First-principles data

compound & system & method & remark & net Ir gain per ALD cycle at a substrate temperature of 200 °C [atoms/nm²] & net Ir gain per ALD cycle at a substrate temperature of 300 °C [atoms/nm²] & net Ir gain per ALD cycle at a substrate temperature of 400 °C [atoms/nm²] \\
\hline
thermal atomic layer deposition of iridium on Ir(111) with Ir(EtCp)(CO)₂ as the precursor and (CH₃)₂NNH₂ as the co-reactant & doses: 10 Pa for 2 s then 100 Pa for 10 s, with 5 s purges & a mean-field microkinetic model on optB88-vdW//rev-vdW-DF2 (worse than guessing on published processes) & this model missed its lab check; the precursor already loosens a ligand as it lands; the model has no sink for the precursor's carbon, so any that stays limits growth; unlimited, CVD-like growth from an endless supply of gas, with solid C favoured & 0.49 & 46 & 52 \\